Computed values

When gaseous Be(OEt)2 is calculated with PBE0-D3(BJ), the Be-O distance (centre to ligand) is 1.413 Å, the intrinsic atomic orbital charge on the central Be is 1.66 e and the Bader charge on the central Be is 1.72 e.